[r2SCAN] BaPt2Cd4 in #136: field gradient Vzz (Pt) = 25.2 ×10²¹ V/m², field gradient's asymmetry (Pt) = 0.35
[r2SCAN with spin–orbit coupling] lithium monoarsenide in #14, free carriers (electrons) (remark: The undoped crystal's own electrons and holes change the coefficient by 10 μV/K or more up to 10¹⁸ per cm³ at 600 K and up to 10¹⁹ at 900 K, and the second set's often at heavier doping and lower temperature too. Those values hang on the gap, and on giving electrons and holes the same relaxation time. r2SCAN usually makes a gap too narrow. HSE06 gives these bands a gap of 0.98 eV): highest power factor over relaxation time (with a coefficient of at least 100 microvolt per K, 600 K) = 22 ×10¹⁰ W/(m K² s)
[r2SCAN] CaIr2In5 in #71: quadrupole coupling size (Ir) = 289 MHz, highest NQR line (Ir) = 150 MHz
[r2SCAN with HSE06 band edges] BaHf(PO4)2 in #12, point defect V_O, 4i site at (0.31, 0, 0.9), under the growth conditions most favorable for the defect: formation energy with Fermi level at valence band top (charge +2) = -4.76 eV
[r2SCAN with spin–orbit coupling] CsCrV2O7 in P2/c: magnetic anisotropy constant = 0.029 MJ/m³, magnetic anisotropy energy = 0.026 meV per magnetic atom
[HSE06] rhombohedral perovskite LAO, N_O-V_Al associate: metastable transition level above valence band (-1/-2) = 2.87 eV, metastable transition level below conduction band (-1/-2) = 2.59 eV, metastable transition level above valence band (-2/-3) = 2.21 eV, metastable transition level below conduction band (-2/-3) = 3.26 eV
[r2SCAN with spin–orbit coupling] titanium diphosphide in #62, free holes (remark: The undoped crystal's own electrons and holes change the coefficient by 10 μV/K or more up to 10²¹ per cm³ at 300 K, up to 10²¹ at 600 K and up to 10²¹ at 900 K, and the second set's often at heavier doping and lower temperature too. Those values, of which some even have their sign reversed, hang on the overlap, and on giving electrons and holes the same relaxation time. r2SCAN can close a real gap): Seebeck coefficient at 300 K (doping 1e+20 per cm³) = -4 μV/K, Seebeck coefficient at 300 K (doping 1e+21 per cm³) = -4 μV/K
[r2SCAN] BaAg3Au in I4mm, 197Au Mössbauer spectrum: quadrupole splitting (Au) = -2.42 mm/s, field gradient Vzz (Au) = -22.8 ×10²¹ V/m², field gradient's asymmetry (Au) = 0.00